First-principles data

r2SCAN+rVV10 run on CaLa6OsI12 in R-3 finished: D_calc = 5.17 g/cc
DFT-r2SCAN run on Sr4GaSn in C2/c finished: D_calc = 3.68 g/cc